Calculated properties

GeIn₂Te₄, sheet, biaxially strained in plane by +1.5%
functional: PBEsol
workfunction: 5.2 eV

LaLuF6 (P2/m)
functional: PBE
lattice constant a: 4.485 Å
b-axis lattice constant: 4.050 Å
lattice parameter c: 7.009 Å
mass per unit volume: 5.581 g cm⁻³
mean distance to the closest neighbouring atom: 2.271 Å
lattice angle β of the conventional cell: 90.52 °

ordered HgS₀.₅Se₀.₅ (P4̄m2), +0.5% (001) biaxial strain
functional: PBEsol
remark: doubtful: it includes the strain energy of another functional's geometry
E_strained − E_unstrained: 1.631 meV/atom

orthorhombic-II zirconia
functional: PBEsol
static dielectric constant κ: 27
lab value: ZrO2 (phase not stated): static permittivity = 25

Ga5AlP6 (Cm), -2% uniaxial strain along [010]
functional: PBE+D3
effective mass of electrons: 0.33 m_e

Cu₂PbGeS₄ (I4̄), (001) in-plane biaxial strain of +2.4%, no out-of-plane cell relaxation
functional: PBEsol
remark: doubtful
effective mass of electrons: 0.45 m_e

MnTc₂VO₈ (Cmcm)
functional: r2SCAN
maximum local spin moment: 4.180 Bohr magnetons

ordered Hf₀.₆Zr₀.₄N (R3̄m), uniaxial strain ε = -3% along [010]
functional: PBE
density of states within about 0.2 eV of the Fermi energy: 0.306 states/eV per atom
E_strained − E_unstrained: 12.75 meV/atom
axial stress under uniaxial loading (tensile positive): -11.32 GPa

ordered Hf₀.₅Zr₁.₅NbN₃ (P3m1), -0.5% (0001) biaxial strain
functional: PBEsol
density of states within about 0.4 eV of the Fermi energy: 0.373 states/eV per atom
average in-plane stress (tensile positive): -2.437 GPa

ordered Ga₀.₂₅Sc₀.₂₅Al₀.₅N (R3̄m)
functional: PBEsol
calculated lowest direct band-gap energy E_dir: 2.143 eV

CdSnF₆ (R3̄), (0001) in-plane biaxial strain of +4.5%, no out-of-plane cell relaxation
functional: PBE
lowest optical phonon frequency at Γ (imaginary shown as negative): 43.35 1/cm
average ε∞: 2.160
orientationally averaged refractive index in the long-wavelength limit: 1.470
birefringence n∥ − n⊥ relative to the optic axis: 0.003

WSTe (R3m)
functional: LDA
remark: doubtful: it includes the strain energy of another functional's geometry
enthalpy of formation: -0.5 eV/atom

cubic lutetium dihydride, -0.75% (110) biaxial strain
functional: PET-OMAD-S (machine-learned potential)
E_strained − E_unstrained: 0.599 meV/atom
average in-plane stress (tensile positive): -0.469 GPa

ordered Sn₀.₅Ge₀.₅S₀.₂₅Se₀.₇₅ (Pm), [001], [100] shear strain component = +0.75%
functional: B3LYP
calculated energy band gap: 1.8 eV

LaYAl₂O₆ (R32), -1% (0001) biaxial strain
functional: PBE
effective mass of electrons: 1.24 m_e

Sc₂GaN₃ (P3̄m1)
functional: SevenNet-l3i5 (machine-learned potential)
compression modulus: 191 GPa